First-principles data

Within DFT-PBEsol, the (001) surface plane of orthorhombic palladium monosilicide (thickness t = 9.1 Å) is found to have a density of states within about 0.2 eV of the Fermi level of 0.453 states/eV per atom.
Within MS2, the (001) surface of orthorhombic MnP in Pnma (8.8 Å film) is found to have a density of states within about 0.2 eV of the Fermi level of 0.457 states/eV per atom, a spin polarisation near the Fermi level of -15.70 % and a largest spin moment on one atom of 2.374 μB.